First-principles data

| Formula | Case | Functional | Remark | Result |
|---|---|---|---|---|
| amorphous Ga-Zn oxide (Ga:Zn = 2:1) | Ga atom (bonded to 4 O; 3.74 Å from the defect) at an O vacancy holding one H (charge +1; as H on metal; the missing O was bonded to 2 Ga and 1 Zn; nearest metals Ga at 1.6 Å, Zn at 1.9 Å, Ga at 2.1 Å, Zn at 3.4 Å and Zn at 3.7 Å) | r2SCAN | not checked against measurements; a learned potential made the glass; without the cell's charged background, about 0.2 eV higher per unit of positive charge; with the core hole its sign may differ | initial-state Ga 1s binding-energy shift (relative to its element's mean in the defect-free film) -0.21 eV; initial-state Ga 1s binding-energy shift (relative to the same atom without the defect) -0.29 eV |
| reactant-complex minimum on the gas-phase potential energy surface for the oxidative addition NiCl2 + CH3OH → NiH(CH3O)Cl2 | spin multiplicity 3 | ωB97X-D3(BJ) | - | O-H distance (bond that the reaction breaks) 0.97 Å; O-H Mayer bond order (bond that the reaction breaks) 0.94; Ni-O distance (bond that the reaction forms) 2.02 Å; Ni-O Mayer bond order (bond that the reaction forms) 0.36; Ni-H distance (bond that the reaction forms) 2.47 Å; Ni-H Mayer bond order (bond that the reaction forms) 0.00 |
| the aqueous cleavage of the Ge-Ge bond of GeH(OH)2-GeH3 (a cluster model of germanium) by water (helped by NH3) | 3 further explicit waters, etchant at 1 mol/L, associative path | ωB97M-V/SMD//B3LYP-D4 | this method missed its lab check; the change with temperature is unreliable; ωB97M-V's barriers for Ge and SiGe are far above those from measured etch rates | Gibbs energy barrier at 80 °C (largest rise from the reactants or any minimum reached first) 118.7 kJ/mol; log10 of the Eyring rate per bond in s⁻¹ (80 °C, 1 mol/L of etchant) -4.7 |
| non-crystalline In–Ga–Zn oxide with [In]:[Ga]:[Zn] = 1:1:2 | O atom (bonded to 2 In and 2 Zn at 2.06 to 2.33 Å), quenched structure 7, no defects | LAK on r2SCAN geometries | such values missed their lab check; a learned potential made the glass | quadrupole coupling C_Q of ¹⁷O -2.00 MHz |